At the DFT (r2SCAN) level, an O atom (bonded to 1 In, 1 Ga and 1 Zn; 2.38 Å from the defect) at an O vacancy with one H 2.5 Å away (charge -1; as H on metal; the missing O was bonded to 2 In, 1 Ga and 1 Zn; the metals nearest to the vacant site are In at 1.6 Å, Ga at 1.7 Å, Zn at 2.3 Å, In at 2.6 Å and In at 3.5 Å) in amorphous 2:3:1 indium-gallium-zinc oxide (remark: not checked against measurements; a learned potential made the glass; metals trap two of the electrons, and in HSE06 such forms are almost never as stable as charge +1; without the cell's charged background, about 0.2 eV higher per unit of positive charge; with the core hole its sign may differ) shows an O 1s binding energy shift in the initial-state approximation, relative to the O mean in the pristine film of -0.53 eV and an initial-state oxygen 1s core-electron binding energy minus that of the same atom without the defect of -0.07 eV.
At the DFT (r2SCAN) level, an O atom (bonded to 2 In and 1 Ga; 3.18 Å from the defect) at interstitial H (charge +1; as a hydroxyl; nearest metals Ga at 2.3 Å, In at 2.4 Å, Ga at 2.6 Å, In at 3.0 Å and In at 3.4 Å) in a-InGaO (In:Ga = 2:1) (remark: not checked against measurements; a learned potential made the glass; without the cell's charged background, about 0.2 eV higher per unit of positive charge; with the core hole its sign may differ) shows an O 1s binding energy shift in the initial-state approximation, relative to the O mean in the pristine film of -0.03 eV and an initial-state oxygen 1s core-electron binding energy minus that of the same atom without the defect of -0.07 eV.
At the DFT (r2SCAN) level, an O atom (bonded to 2 In and 1 Ga; 2.97 Å from the defect) (the higher in shift of 2 such) at an O vacancy (charge +2; the missing O was bonded to 1 In and 2 Ga; nearest metals Ga at 1.7 Å, Ga at 1.8 Å, In at 2.1 Å, Ga at 2.9 Å and Ga at 3.2 Å) in a-InGaO (In:Ga = 1:1) (remark: not checked against measurements; a learned potential made the glass; includes a lasting rearrangement of the glass; without the cell's charged background, about 0.2 eV higher per unit of positive charge; with the core hole its sign may differ) shows an O 1s binding energy shift in the initial-state approximation, relative to the O mean in the pristine film of 0.08 eV and an initial-state oxygen 1s core-electron binding energy minus that of the same atom without the defect of -0.01 eV.
At the DFT (r2SCAN) level, an O atom (bonded to 4 In; 3.53 Å from the defect) at interstitial H (charge -1; as H on metal; nearest metals In at 1.9 Å, In at 2.0 Å, In at 2.9 Å, In at 3.1 Å and In at 3.3 Å) in amorphous In-Zn oxide (In:Zn = 5:1) (remark: not checked against measurements; a learned potential made the glass; usually not the lowest form at this charge; includes a lasting rearrangement of the glass; without the cell's charged background, about 0.2 eV higher per unit of positive charge; with the core hole its sign may differ) shows an O 1s binding energy shift in the initial-state approximation, relative to the O mean in the pristine film of -0.06 eV and an initial-state oxygen 1s core-electron binding energy minus that of the same atom without the defect of 0.14 eV.
According to DFT (r2SCAN), an O atom (bonded to 1 In and 3 Zn; 2.11 Å from the defect) at an O vacancy (charge +2; the missing O was bonded to 4 Zn; nearest metals Zn at 2.0 Å, Zn at 2.1 Å, Zn at 2.3 Å, Zn at 2.5 Å and Zn at 3.5 Å) in amorphous In-Zn oxide (In:Zn = 1:2) (remark: not checked against measurements; a learned potential made the glass; includes a lasting rearrangement of the glass; without the cell's charged background, about 0.2 eV higher per unit of positive charge; with the core hole its sign may differ) has an O 1s binding energy shift in the initial-state approximation, relative to the O mean in the pristine film of 0.54 eV and an initial-state oxygen 1s core-electron binding energy minus that of the same atom without the defect of 0.28 eV.
According to DFT (r2SCAN), an O atom (neighbours Ga at 1.81 Å (which has 4 O), Zn at 2.01 Å (4 O), Zn at 2.09 Å (4 O), Zn at 2.13 Å (5 O)) in amorphous 2:1:3 indium-gallium-zinc oxide (quenched structure 5, no defects) (remark: not checked against measurements; a learned potential made the glass) has an O 1s binding energy shift in the initial-state approximation, relative to the O mean in the pristine film of 0.13 eV.
At the DFT (r2SCAN) level, an O atom (bonded to 1 In and 2 Ga; 2.84 Å from the defect) at interstitial H (charge +1; as a hydroxyl; nearest metals Ga at 2.4 Å, Ga at 2.5 Å, In at 3.0 Å, Ga at 3.2 Å and Ga at 3.3 Å) in a-InGaO (In:Ga = 1:2) (remark: not checked against measurements; a learned potential made the glass; includes a lasting rearrangement of the glass; without the cell's charged background, about 0.2 eV higher per unit of positive charge; with the core hole its sign may differ) shows an O 1s binding energy shift in the initial-state approximation, relative to the O mean in the pristine film of -0.67 eV and an initial-state oxygen 1s core-electron binding energy minus that of the same atom without the defect of -0.02 eV.
At the DFT (r2SCAN) level, an O atom (bonded to 2 Ga and 1 Zn; to 2 Ga and 2 Zn without the defect; 3.08 Å from the defect) at an O vacancy (charge +2; the missing O was bonded to 1 Ga and 2 Zn; nearest metals Ga at 1.9 Å, Zn at 2.6 Å, Zn at 3.0 Å, Ga at 3.0 Å and Zn at 3.6 Å) in a-GaZnO (Ga:Zn = 1:2) (remark: not checked against measurements; a learned potential made the glass; without the cell's charged background, about 0.2 eV higher per unit of positive charge; with the core hole its sign may differ) shows an O 1s binding energy shift in the initial-state approximation, relative to the O mean in the pristine film of -0.74 eV and an initial-state oxygen 1s core-electron binding energy minus that of the same atom without the defect of -0.47 eV.
At the DFT (r2SCAN) level, an O atom (bonded to 1 In and 2 Ga; 3.03 Å from the defect) at interstitial H (charge +1; as a hydroxyl; nearest metals Ga at 2.5 Å, Ga at 2.6 Å, In at 2.8 Å, Ga at 2.8 Å and In at 2.9 Å) in a-InGaO (In:Ga = 1:5) (remark: not checked against measurements; a learned potential made the glass; without the cell's charged background, about 0.2 eV higher per unit of positive charge; with the core hole its sign may differ) shows an O 1s binding energy shift in the initial-state approximation, relative to the O mean in the pristine film of 0.29 eV and an initial-state oxygen 1s core-electron binding energy minus that of the same atom without the defect of 0.16 eV.
According to DFT (r2SCAN), an O atom (bonded to 2 In and 2 Zn; 2.95 Å from the defect) at interstitial H (charge -1; as H on metal; nearest metals Zn at 1.7 Å, In at 1.9 Å, In at 2.7 Å, In at 3.1 Å and In at 3.2 Å) in amorphous In-Zn oxide (In:Zn = 2:1) (remark: not checked against measurements; a learned potential made the glass; usually not the lowest form at this charge; without the cell's charged background, about 0.2 eV higher per unit of positive charge; with the core hole its sign may differ) has an O 1s binding energy shift in the initial-state approximation, relative to the O mean in the pristine film of -0.43 eV and an initial-state oxygen 1s core-electron binding energy minus that of the same atom without the defect of 0.14 eV.
At the DFT (r2SCAN) level, an O atom (bonded to 1 Ga and 3 Zn; 3.48 Å from the defect) at an O vacancy (charge 0; the missing O was bonded to 2 Ga and 1 Zn; nearest metals Ga at 1.2 Å, Ga at 1.6 Å, Zn at 2.1 Å, Zn at 2.8 Å and Ga at 3.2 Å) in a-GaZnO (Ga:Zn = 1:1) (remark: not checked against measurements; a learned potential made the glass; with the core hole its sign may differ) shows an O 1s binding energy shift in the initial-state approximation, relative to the O mean in the pristine film of 0.06 eV and an initial-state oxygen 1s core-electron binding energy minus that of the same atom without the defect of -0.03 eV.
At the DFT (r2SCAN) level, an O atom (bonded to 2 In, 1 Ga and 1 Zn; 3.69 Å from the defect) at an O vacancy (charge +2; the missing O was bonded to 1 In, 2 Ga and 1 Zn; nearest metals In at 2.1 Å, Zn at 2.3 Å, Ga at 2.4 Å, Ga at 2.4 Å and In at 2.8 Å) in amorphous 1:3:2 indium-gallium-zinc oxide (remark: not checked against measurements; a learned potential made the glass; without the cell's charged background, about 0.2 eV higher per unit of positive charge; with the core hole its sign may differ) shows an O 1s binding energy shift in the initial-state approximation, relative to the O mean in the pristine film of 0.00 eV and an initial-state oxygen 1s core-electron binding energy minus that of the same atom without the defect of 0.19 eV.
At the DFT (r2SCAN) level, an O atom (bonded to 2 In and 1 Zn; 2.71 Å from the defect) at an O vacancy holding one H (charge -1; as H on metal; the missing O was bonded to 2 In and 1 Ga; nearest metals Ga at 1.6 Å, In at 1.7 Å, In at 2.4 Å, Zn at 3.3 Å and Zn at 3.7 Å) in amorphous 5:1:6 indium-gallium-zinc oxide (remark: not checked against measurements; a learned potential made the glass; it may ionize in a larger cell; metals trap two of the electrons, and in HSE06 such forms are almost never as stable as charge +1; without the cell's charged background, about 0.2 eV higher per unit of positive charge; with the core hole its sign may differ) shows an O 1s binding energy shift in the initial-state approximation, relative to the O mean in the pristine film of -0.29 eV and an initial-state oxygen 1s core-electron binding energy minus that of the same atom without the defect of -0.08 eV.
At the DFT (r2SCAN) level, an O atom (of a hydroxyl; neighbours Zn at 2.06 Å (which has 4 O), In at 2.28 Å (6 O), In at 2.32 Å (5 O); H at 0.969 Å; 0.97 Å from the defect) at interstitial H (charge -1; as a hydroxyl; nearest metals Zn at 2.4 Å, In at 2.6 Å, In at 2.7 Å, In at 3.0 Å and In at 3.3 Å) in amorphous In-Ga-Zn oxide (In:Ga:Zn = 4:1:1) (remark: not checked against measurements; a learned potential made the glass; metals trap two of the electrons, and in HSE06 such forms are almost never as stable as charge +1; includes a lasting rearrangement of the glass; without the cell's charged background, about 0.2 eV higher per unit of positive charge; with the core hole its sign may differ) shows an O 1s binding energy shift in the initial-state approximation, relative to the O mean in the pristine film of 1.10 eV and an initial-state oxygen 1s core-electron binding energy minus that of the same atom without the defect of 0.99 eV.
At the DFT (r2SCAN) level, an O atom (bonded to 3 In; 2.75 Å from the defect) at interstitial H (charge -1; as a hydroxyl; nearest metals In at 2.7 Å, In at 2.8 Å, Zn at 2.9 Å, In at 3.2 Å and In at 3.3 Å) in amorphous In-Ga-Zn oxide (In:Ga:Zn = 10:1:1) (remark: not checked against measurements; a learned potential made the glass; it may ionize in a larger cell; metals trap two of the electrons, and in HSE06 such forms are almost never as stable as charge +1; without the cell's charged background, about 0.2 eV higher per unit of positive charge; with the core hole its sign may differ) shows an O 1s binding energy shift in the initial-state approximation, relative to the O mean in the pristine film of -0.36 eV and an initial-state oxygen 1s core-electron binding energy minus that of the same atom without the defect of 0.04 eV.
At the DFT (r2SCAN) level, an O atom (bonded to 1 In and 2 Zn; to 2 In and 2 Zn without the defect; 2.34 Å from the defect) at an O vacancy (charge +2; the missing O was bonded to 1 In and 2 Zn; nearest metals In at 2.1 Å, Zn at 2.3 Å, Zn at 2.4 Å, Zn at 3.1 Å and Zn at 3.1 Å) in a-InZnO (In:Zn = 1:5) (remark: not checked against measurements; a learned potential made the glass; without the cell's charged background, about 0.2 eV higher per unit of positive charge; with the core hole its sign may differ) shows an O 1s binding energy shift in the initial-state approximation, relative to the O mean in the pristine film of -0.38 eV and an initial-state oxygen 1s core-electron binding energy minus that of the same atom without the defect of 0.03 eV.
According to DFT (r2SCAN), an O atom (bonded to 1 In, 1 Ga and 1 Zn; 3.21 Å from the defect) at an O vacancy holding one H (charge +1; as H on metal; the missing O was bonded to 1 Ga and 2 Zn; nearest metals Zn at 1.8 Å, Ga at 1.8 Å, Ga at 2.8 Å, Zn at 2.9 Å and Zn at 3.4 Å) in amorphous 1:3:6 indium-gallium-zinc oxide (remark: not checked against measurements; a learned potential made the glass; without the cell's charged background, about 0.2 eV higher per unit of positive charge; with the core hole its sign may differ) has an O 1s binding energy shift in the initial-state approximation, relative to the O mean in the pristine film of 0.31 eV and an initial-state oxygen 1s core-electron binding energy minus that of the same atom without the defect of 0.06 eV.
According to DFT (r2SCAN), an O atom (bonded to 4 Ga; 3.95 Å from the defect) at an O vacancy (charge 0; the missing O was bonded to 4 Ga; nearest metals Ga at 1.2 Å, Ga at 1.7 Å, Ga at 2.2 Å, Ga at 2.5 Å and Ga at 3.5 Å) in a-Ga2O3 (remark: not checked against measurements; a learned potential made the glass; with the core hole its sign may differ) has an O 1s binding energy shift in the initial-state approximation, relative to the O mean in the pristine film of 0.34 eV and an initial-state oxygen 1s core-electron binding energy minus that of the same atom without the defect of 0.23 eV.
At the DFT (r2SCAN) level, an O atom (bonded to 2 Ga and 1 Zn; 2.93 Å from the defect) at an O vacancy with one H 2.3 Å away (charge -1; as H on metal; the missing O was bonded to 1 In, 1 Ga and 1 Zn; the metals nearest to the vacant site are Ga at 1.6 Å, In at 1.8 Å, Zn at 2.6 Å, Zn at 2.9 Å and Ga at 3.4 Å) in amorphous 2:1:1 indium-gallium-zinc oxide (remark: not checked against measurements; a learned potential made the glass; metals trap two of the electrons, and in HSE06 such forms are almost never as stable as charge +1; without the cell's charged background, about 0.2 eV higher per unit of positive charge; with the core hole its sign may differ) shows an O 1s binding energy shift in the initial-state approximation, relative to the O mean in the pristine film of 0.29 eV and an initial-state oxygen 1s core-electron binding energy minus that of the same atom without the defect of -0.22 eV.
According to DFT (r2SCAN), an O atom (bonded to 3 In and 2 Zn; 3.33 Å from the defect) at an O vacancy holding two H (charge 0; as two H on metals; the missing O was bonded to 3 In; nearest metals In at 1.9 Å, In at 2.3 Å, In at 2.4 Å, Zn at 3.2 Å and Zn at 3.3 Å) in amorphous In-Zn oxide (In:Zn = 1:1) (remark: not checked against measurements; a learned potential made the glass; includes a lasting rearrangement of the glass; with the core hole its sign may differ) has an O 1s binding energy shift in the initial-state approximation, relative to the O mean in the pristine film of -0.05 eV and an initial-state oxygen 1s core-electron binding energy minus that of the same atom without the defect of 0.09 eV.
According to DFT (r2SCAN), an O atom (bonded to 1 In, 2 Ga and 1 Zn; 3.27 Å from the defect) at interstitial H (charge -1; as a hydroxyl; nearest metals Zn at 2.4 Å, Ga at 2.4 Å, Ga at 2.4 Å, Ga at 2.5 Å and Ga at 2.7 Å) in amorphous 1:4:1 indium-gallium-zinc oxide (remark: not checked against measurements; a learned potential made the glass; metals trap two of the electrons, and in HSE06 such forms are almost never as stable as charge +1; includes a lasting rearrangement of the glass; without the cell's charged background, about 0.2 eV higher per unit of positive charge; with the core hole its sign may differ) has an O 1s binding energy shift in the initial-state approximation, relative to the O mean in the pristine film of -0.11 eV and an initial-state oxygen 1s core-electron binding energy minus that of the same atom without the defect of -1.13 eV.
According to DFT (r2SCAN), an O atom (bonded to 2 In and 1 Zn; 2.72 Å from the defect) at an O vacancy holding two H (charge 0; as two H on metals; the missing O was bonded to 2 In, 1 Ga and 1 Zn; nearest metals In at 2.0 Å, In at 2.2 Å, Ga at 2.3 Å, Zn at 2.8 Å and Ga at 3.3 Å) in amorphous 3:1:2 indium-gallium-zinc oxide (remark: not checked against measurements; a learned potential made the glass; includes a lasting rearrangement of the glass; with the core hole its sign may differ) has an O 1s binding energy shift in the initial-state approximation, relative to the O mean in the pristine film of -0.56 eV and an initial-state oxygen 1s core-electron binding energy minus that of the same atom without the defect of 0.11 eV.
At the DFT (r2SCAN) level, an O atom (bonded to 3 In and 1 Ga; 2.78 Å from the defect) at interstitial H (charge +1; as a hydroxyl; nearest metals Ga at 2.4 Å, In at 2.6 Å, In at 2.7 Å, In at 2.9 Å and In at 3.1 Å) in a-InGaO (In:Ga = 3:1) (remark: not checked against measurements; a learned potential made the glass; without the cell's charged background, about 0.2 eV higher per unit of positive charge; with the core hole its sign may differ) shows an O 1s binding energy shift in the initial-state approximation, relative to the O mean in the pristine film of 0.16 eV and an initial-state oxygen 1s core-electron binding energy minus that of the same atom without the defect of 0.05 eV.
At the DFT (r2SCAN) level, an O atom (bonded to 2 In and 1 Ga; 3.55 Å from the defect) at an O vacancy with one H 4.0 Å away (charge -1; as H on metal; the missing O was bonded to 2 In and 2 Zn; the metals nearest to the vacant site are Ga at 1.6 Å, In at 1.6 Å, Zn at 2.1 Å, Ga at 3.2 Å and Zn at 3.4 Å) in amorphous 3:1:1 indium-gallium-zinc oxide (remark: not checked against measurements; a learned potential made the glass; it may ionize in a larger cell; metals trap two of the electrons, and in HSE06 such forms are almost never as stable as charge +1; without the cell's charged background, about 0.2 eV higher per unit of positive charge; with the core hole its sign may differ) shows an O 1s binding energy shift in the initial-state approximation, relative to the O mean in the pristine film of 0.20 eV and an initial-state oxygen 1s core-electron binding energy minus that of the same atom without the defect of -0.06 eV.